Simulation summary

With DFT (r2SCAN), we obtain for ZrRu4Sn3 (I4/mmm, tetragonal) a bulk modulus B_0 of 200 GPa. Calculations on YAuO2 (R-3m, rhombohedral) with DFT (r2SCAN) yield a bulk modulus B_0 of 125 GPa. Calculations on Ti2RhGe2 (P4/mbm, tetragonal) with DFT (r2SCAN) yield a bulk modulus B_0 of 164 GPa. With DFT (r2SCAN), we obtain for Y2Cu4AlGe3 (P-4m2) a bulk modulus B_0 of 111 GPa. Calculations on Sr3AlP3 (Cmce, orthorhombic) with r2SCAN+rVV10 yield a bulk modulus B_0 of 53 GPa. With DFT (r2SCAN), we obtain for Ti6BBi2 (P-62m, hexagonal) a bulk modulus B_0 of 117 GPa. With DFT (r2SCAN), we obtain for Cu2Au3 (Immm, orthorhombic) a bulk modulus B_0 of 154 GPa. With r2SCAN+rVV10, we obtain for ordered Ga0.5Al0.5Sb (R3m, rhombohedral) a bulk modulus B_0 of 57 GPa.